Calculated properties

amorphous In-Zn-O with In:Zn = 1:1, O atom (bonded to 3 In and 1 Zn; 2.59 Å from the defect) at an O vacancy holding two H (charge 0; as two H on metals; the missing O was bonded to 4 In; nearest metals In at 2.1 Å, In at 2.2 Å, In at 2.2 Å, In at 2.3 Å and Zn at 3.5 Å) / HSE06 on r2SCAN geometries (remark: such values missed their lab check; a learned potential made the glass; the sign means little, as η is near 1) / C_Q(¹⁷O) -3.16 MHz
bare Mo(110), band of the skeletal bend at S bonded to C and three Mo (mixed with the Mo-S stretch of S bonded to C and three Mo; skeletal bend at Mo bonded to 10 Mo and S; one mode per cell) at the reacting site after the step EtSH → SEt* + H* (EtSH dissociates at a bond to H), 1.1 nm² cell / rev-vdW-DF2 (remark: such values missed their lab check in r2SCAN+rVV10; the product may have lower forms) / harmonic frequency 378 1/cm
Cl-terminated Si(001)-(2×1), reaction GeCl2(g) + Cl* → GeCl3* (insertion in a surface bond) at a surface Ge atom next to Ge, 2.36 nm² simulation cell / r2SCAN+rVV10 / zero-point energy correction to the activation energy from the adsorbed state 0.00 eV / difference in zero-point energy between the transition state and the separated reactants 0.02 eV / zero-point correction to E<sub>ads</sub> before reaction 0.01 eV / zero-point energy correction to the reaction energy from the separated reactants to the product 0.05 eV
pristine (-111) facet of m-ZrO<sub>2</sub>, surface Zr atom (bonded to 6 O, and to Br of the adsorbate; 1.3 Å below the adsorbate-free surface's top heavy atom) beside reacted HBr (split into Br (on Zr) and H (on O)), coverage = 0.75/nm2 / r2SCAN ΔSCF on r2SCAN+rVV10 geometries (remark: its lab check passed, but had no case like this; its calibration, in a metal, may not carry over; other products may be lower; less sure for a transition metal in a compound) / Zr 3d5/2 core-level binding energy (CLBE, from the surface's pre-adsorption vacuum level, aligned to one measured peak) 186.75 eV
ferroelectric orthorhombic hafnia, aluminum-fluorine pair (Al<sub>Hf</sub>–F<sub>O</sub>), energetically preferred configuration in each charge state / HSE06 (remark: not checked against measurements) / ΔE<sub>f</sub> (q = 0) at a hydrostatic volume change ΔV/V<sub>0</sub> = -1.5% -45 meV / ΔE<sub>f</sub> (q = 0) at a hydrostatic volume change ΔV/V<sub>0</sub> = +1.5% 23 meV / E<sub>form</sub>(ε<sub>biax</sub> = -2%) − E<sub>form</sub>(ε<sub>biax</sub> = 0), (001) plane, q = 0 -151 meV / E<sub>form</sub>(ε<sub>biax</sub> = +2%) − E<sub>form</sub>(ε<sub>biax</sub> = 0), (001) plane, q = 0 -28 meV / strain-induced shift in formation energy for charge state q = 0, uniaxial stress along [100], ε = -1% 20 meV / strain-induced shift in formation energy for charge state q = 0, uniaxial stress along [100], ε = +1% -38 meV
a-SiO<sub>2</sub> with a surface OH coverage of 4.1 per nm², MoCl5 adsorbed on a full inhibitor layer of bis(dimethylamino)dimethylsilane (bound by SiMe2(NMe2)2 + H* → SiC4H12N* + C2H7N; 2.1 per nm²), 1.45 nm² periodic slab model / r2SCAN+rVV10 (remark: one patch of a glass that a learned potential made; the slab has a lower form) / minimum Mo(molecule)–N(inhibitor) distance 2.49 angstrom / height of the precursor Mo atom above the topmost heavy atom of the undisturbed layer 2.3 angstrom / Bader charge of the adsorbate -0.22 e
polar Pca2₁ phase of HfO<sub>2</sub> with 6.25 cat.% Co and compensating vacancies on 3.12% of O sites, fully relaxed Hf<sub>30</sub>Co<sub>2</sub>O<sub>62</sub> supercell, one special quasi-random structure / HSE06 (remark: not checked against measurements) / calculated band gap (counting any defect levels) 4.39 eV
NH-covered Si/Ti-terminated C54-TiSi<sub>2</sub>(131) (a < b < c setting), periodic surface cell of 1.11 square nanometres / rev-vdW-DF2 (remark: not checked against measurements) / average formation energy per adsorbate at a coverage of 0.9 nm⁻², relative to gas-phase NH<sub>3</sub> and H<sub>2</sub> -1.26 eV / average formation energy per adsorbate at a coverage of 3.6 nm⁻², relative to gas-phase NH<sub>3</sub> and H<sub>2</sub> -1.16 eV / average formation energy per adsorbate at a coverage of 5.4 nm⁻², relative to gas-phase NH<sub>3</sub> and H<sub>2</sub> -1.07 eV / average formation energy per adsorbate at a coverage of 7.2 nm⁻², relative to gas-phase NH<sub>3</sub> and H<sub>2</sub> -0.92 eV / average formation energy per adsorbate at a coverage of 9.0 nm⁻², relative to gas-phase NH<sub>3</sub> and H<sub>2</sub> -0.75 eV
Ru(0001)-(2×2) with 0.25 ML of O in hcp sites, N atom (bonded to N and C, and to Ru of the surface) of intact adsorbed benzotriazole, coverage = 0.99/nm2 / r2SCAN on r2SCAN+rVV10 geometries / atoms-in-molecules (AIM) charge on N in the ground state -0.71 e / Bader charge of N with the core hole (hole charge included) -0.84 e / Bader electrons gained by the adsorbate upon core-hole creation (overestimates the charge transfer) 0.94
defect of charge +2 consisting of holes self-trapped as a peroxide in a loosely packed amorphous InGaZnO<sub>4</sub> network of density 5.24 g/cm³, on atoms within a few Å of an O site at the VBM, initially bonded to Ga (1.88 Å), Zn (1.90 Å) and In (2.06 Å) / HISS (remark: a learned potential made the glass; not checked against measurements, and a related check on crystals missed; one site in one model) / (0/2+) level's depth below the conduction band minimum 1.99 eV / (0/2+) level relative to the valence band maximum 1.23 eV
gaseous ZrCl3(NCO)⁻, doublet, anion of: trichloro(isocyanato)zirconium / ωB97X-D3(BJ) / distance between the central Zr atom and a coordinating Cl atom 2.423 angstrom / distance between the zirconium and nitrogen atoms 2.117 angstrom / narrowest Cl–Zr–Cl angle 101 ° / largest chlorine–zirconium–chlorine bond angle 131 ° / smallest chlorine–zirconium–nitrogen angle 99 ° / maximum Cl-Zr-N angle 129 °
gaseous PtCl(CO)⁻, singlet, anion of: carbonylchloroplatinum / ωB97X-D3(BJ) / stockholder (Hirshfeld) charge on Pt -0.20 e / stockholder (Hirshfeld) charge on Cl -0.49 e / Hirshfeld charge on the CO ligand -0.31 e